Calculated properties

| crystal | symmetry | functional | work function [eV] |
|---|---|---|---|
| TaVSi(001) | #139 | DFT (r2SCAN) | 3.84 |
| HfNbOs2(110) | #225 | DFT (r2SCAN) | 4.50 |
| TiNbC2(01-18) | #166 | DFT (r2SCAN) | 3.76 |
| Zr6AgAu(211) | #200 | DFT (r2SCAN) | 3.60 |